Calculated properties

Bi₃VO₇ (space group P1̄, triclinic)
functional: r2SCAN+rVV10
total magnetic moment per atom: 0.00 Bohr magnetons per atom

FeVO₄·H₂O (space group P1̄, triclinic)
functional: r2SCAN+U
total magnetic moment per atom: 0.00 Bohr magnetons per atom

chernovite-(Y) (YAsO₄)
functional: HSE06
total magnetic moment per atom: 0.00 Bohr magnetons per atom

Y2AsBr2 (space group R-3m)
functional: r2SCAN
total magnetic moment per atom: 0.00 Bohr magnetons per atom

NbGaSi (space group Cmcm, orthorhombic)
functional: r2SCAN
total magnetic moment per atom: 0.00 Bohr magnetons per atom

TiRhAl5 (space group P4/mmm)
functional: r2SCAN
total magnetic moment per atom: 0.00 Bohr magnetons per atom

Bi₁₆O₂₅ (space group I4̄2m, tetragonal)
functional: r2SCAN
total magnetic moment per atom: 0.05 Bohr magnetons per atom

Sr2La2MgTi3O12 (space group P1)
functional: HSE06
total magnetic moment per atom: 0.00 Bohr magnetons per atom